DFT results

methylated amorphous SiO2 as a model for SiOCH, with 2.8 Si–CH3 nm⁻² and 1.4 OH nm⁻², reaction OH* + MeSO3H → O3SMe* + H2O (MeSO3H = methanesulfonic acid), surface cell area 1.45 nm² by ωB97M-V//r2SCAN+rVV10 with a CCSD(T) cluster correction (remark: r2SCAN+rVV10 missed its lab check on barriers; a higher saddle may lie on the way; a lower path may exist; one patch of a glass that a learned potential made; the saddle covers only part of the step; the slab may have a lower form) -> apparent barrier (transition state vs. separated reactants) -0.03 eV
noncrystalline Al2O3 having OH at an areal density of 7.2 per nm², plus the surface species produced by Ru(dmbd)(CO)3 → Ru(dmbd)(CO)2* + CO, reaction Ru(dmbd)(CO)2* + H2 → RuH(CO)2(dmbd·H)*, surface cell area 1.11 nm² by optB88-vdW//r2SCAN+rVV10 (remark: not checked against measurements; one patch of a glass that a learned potential made; the slab has a lower form) -> ΔE_r for forming the adsorbed products from the non-interacting reactants -0.12 eV
(0001)-oriented wurtzite Al0.67Sc0.33N between shorted (001)-oriented aluminum electrodes, 8 cation layers, ordered zigzag chains of the minority cation, mismatch taken up by straining the fcc Al, abrupt interfaces, no domain walls by RPBE on r2SCAN+rVV10 geometries (remark: the same calculation in r2SCAN+rVV10 missed its lab check; an electrode reconstructed; includes any change in the interface's bonding) -> n-type Schottky barrier for P away from the electrode relative to P toward it -0.58 eV
SiO2 on Si(001) (model 3), Si atom (bonded to 2 O at 1.65 Å and 2 Si at 2.31 to 2.37 Å; 0.6 Å into the amorphous SiO2 from the interface) in a stack by PBEsol ΔSCF on HSE06 geometries (remark: atoms' shifts narrowly missed their lab check; one small model of the interface; the frozen core made Si's shifts 12% too large in test molecules; includes this model's interface dipole) -> Si 2p BE shift (reference: mean Si⁰ peak position inside the Si layer) 1.64 eV, initial-state ΔBE(Si 2p) vs. mean line in the Si interior 0.88 eV, screening contribution to the Si 2p binding energy shift relative to the average in the interior of the Si layer 0.76 eV
bare Mo(110) versus amorphous SiO2 with 4.1 OH per nm², initial uptake of MoCl5 after the inhibitor (dimethylamino)trimethylsilane (100 Pa; a full layer wherever it stays), precursor at 10 Pa by transition-state theory on r2SCAN+rVV10 (no better than guessing on published processes) (remark: this method missed its lab check on sticking probabilities; first steps on ideal surfaces, not a film's selectivity; one patch of a glass that a learned potential made; the slab has a lower form; this approach missed its lab check on selectivity; uptake on Mo(110) may be too high) -> log10 of the relative uptake rate on Mo(110) versus SiO2 at 250 °C 16.2
reaction SiH* → H* + Si* on Si-terminated HfSi(210) (axes b < c < a) by harmonic transition-state theory on optB88-vdW//rev-vdW-DF2 (remark: the same calculation in rev-vdW-DF2 missed its lab check on barriers) -> log10 of the forward rate coefficient in s⁻¹ at 200 °C 9.7, log10 of the forward rate coefficient in s⁻¹ at 300 °C 10.3, log10 of the forward rate coefficient in s⁻¹ at 400 °C 10.8, log₁₀(k_−1/s⁻¹), reverse step, per site with θ = 1 for each reacting adsorbate, T = 300 °C 9.8
cleavage of H from the cyclic adsorbate cyclo[C(CH(CH3)2)CH2CH2C(CH3)CHCH]*, leaving cyclo[C(CH(CH3)2)CHCH2C(CH3)CHCH]* and H*, on Ru(10-15) by rev-vdW-DF2 (remark: not checked against measurements) -> ΔE_r (each adsorbed species calculated separately) -0.47 eV
Be/Sn co-substituted wurtzite GaN with cation-site fractions of 8.33% Be and 8.33% Sn, relaxed lattice parameters and positions (zero stress), one Ga40Be4Sn4N48 SQS, no configurational averaging by LDA (remark: not checked against measurements) -> c-axis longitudinal speed of sound under open-circuit conditions 7.94 km/s
monoclinic indium gallium zinc oxide (InGaZnO4) in P2/m, O interstitial adjacent to Ga-site Al, Ga and Zn ordered in rows, charge +1, spin 1/2, about Cs symmetry, nucleus: In with 6 O at 2.13 to 2.36 Å, 2.36 Å from the atom with the most spin by DD-PBE0 on HSE06 geometries -> ¹¹⁵In nuclear quadrupole coupling constant 214 MHz, net spin within the atom's Voronoi cell -0.001 electrons
an extra Mo atom in amorphous HfAl2O5, charge 0, mean over cells by DD-PBE0 on r2SCAN geometries (remark: not checked against measurements; a learned potential made the glass; a saddle is unconfirmed; a lower path may be missing) -> E_m (10 Å, from lowest-energy site) 3.39 eV
TiN in Fm-3m by r²SCAN -> bulk DOS at the Fermi level 0.409 states/(eV atom)
amorphous 1:1:4 indium-gallium-zinc oxide, Zn atom (bonded to 4 O; 1.89 Å from the defect) at an O vacancy holding one H (charge -1; as H on metal; the missing O was bonded to 4 Zn; nearest metals Zn at 1.9 Å, Zn at 2.1 Å, Zn at 2.1 Å, Zn at 2.8 Å and Zn at 3.0 Å) by r²SCAN (remark: not checked against measurements; a learned potential made the glass; it may ionize in a larger cell; metals trap two of the electrons, and in HSE06 such forms are almost never as stable as charge +1; without the cell's charged background, about 0.2 eV higher per unit of positive charge; with the core hole its sign may differ) -> ΔE_B(Zn 1s, initial state) with respect to the pristine-film Zn average 0.30 eV, initial-state Zn 1s core-level binding energy shift relative to the same atom in the defect-free structure 0.27 eV
porous carbon-doped oxide (SiCOH) with a methyl-to-silicon ratio of 2:3 (Si27C18O45H54 supercell), reaction Si-CH3 + NH3 → Si-NH2 + CH4 of one molecule with one Si-CH3 bond, lowest value found among bonds of this type by rev-vdW-DF2 on r2SCAN+rVV10 geometries (remark: the same calculation in r2SCAN+rVV10 missed its lab check on reaction energies; the glass is a bond-switching model) -> reaction energy (relative to the gas-phase molecule and pristine glass, by-product in the gas phase, negative if exothermic) -0.72 eV
aqueous half-reaction [RuF3(OH)2(H2O)]⁻ + H⁺ + e⁻ ⇌ [RuF3(OH)(H2O)2]⁻ by ωB97M-V/SMD//B3LYP-D4 with 12 explicit outer waters (remark: the method's mean absolute error on like measurements is 0.19 V) -> standard reduction potential on the SHE scale 0.98 V
the fcc Rh(111) / 4 atomic planes of CsCl-type RuAl(110) / fcc Rh(111) junction, listed from the bottom up, matched at 10:5:10 surface cells, strained by up to 3.2%, close-packed rows parallel, the two leads aligned by PBEsol + Landauer transport (remark: the same calculation in r2SCAN missed its lab check on sharp joins of pure metals; an idealized interface) -> Sharvin-corrected specific resistance 1.69 fΩ m², mean electron reflectivity 78.7 %, G/A (Landauer) 0.4662 ×10¹⁵ S/m²
tetragonal BaTiO3 in P4mm, interstitial Cl by r2SCAN with HSE06 band edges (remark: the perfect host is probably unstable at 0 K; a lower state may be missing; the guest may have taken a host atom's site; the host's gap is unsure; the carriers probably lie mostly on the host's atoms) -> charge-state transition level (+/-) referenced to the VBM 2.33 eV, charge-state transition level (+/-) under the CBM 0.97 eV